Computed values

tetragonal ZnIn2GeN4(100) surface in I-42m, No. 121, 9.5 Å slab by HSE06 (remark: doubtful: it includes the strain energy of another functional's geometry) → surface formation energy 2.57 J/m²
RhCoAl2 in Fm-3m, (110) surface, 8.2 Å film by SevenNet-l3i5 (machine-learned potential) → surface formation energy 1.65 J/m²
hexagonal TaNbN2(10-10) surface in P-62m, No. 189, 14.6 Å slab by HSE06 (remark: doubtful: it includes the strain energy of another functional's geometry) → surface formation energy 3.50 J/m²
orthorhombic MgSnO2(010) surface in Ama2, No. 40, 9.3 Å slab by HISS (remark: doubtful: it includes the strain energy of another functional's geometry) → surface formation energy 0.89 J/m²
B20 PdAl(110) surface, 13.7 Å slab by MACE-MPA-0 (machine-learned potential) → surface formation energy 1.58 J/m²
tetragonal WPd3(100) surface in I4/mmm, No. 139, 7.7 Å slab by MACE-MPA-0 (machine-learned potential) → surface formation energy 2.01 J/m²
Y2ScGa6 in P6/mmm, (10-10) surface, 12.7 Å film by HSE06 (remark: doubtful: it includes the strain energy of another functional's geometry) → surface formation energy 1.11 J/m²
monoclinic Tl5BiSe4(110) surface in C2/m, No. 12, 8.3 Å slab by LAK (remark: doubtful: it includes the strain energy of another functional's geometry) → surface formation energy 0.22 J/m²
Li2O in Pnma, (010) surface, 7.7 Å film by PET-OMAD-S (machine-learned potential) → surface formation energy 0.83 J/m²
tetragonal WPtNi(110) surface in I4mm, No. 107, 9.6 Å slab by vdW-DF3-opt2 (remark: doubtful: it includes the strain energy of another functional's geometry) → surface formation energy 2.93 J/m²
tetragonal ThZn4(100) surface in I4/mmm, No. 139, 8.4 Å slab by optPBE-vdW (remark: doubtful: it includes the strain energy of another functional's geometry) → surface formation energy 1.32 J/m²
tetragonal germanium ditelluride(110) surface in I-42d, No. 122, 12.3 Å slab by LDA → surface formation energy 0.40 J/m²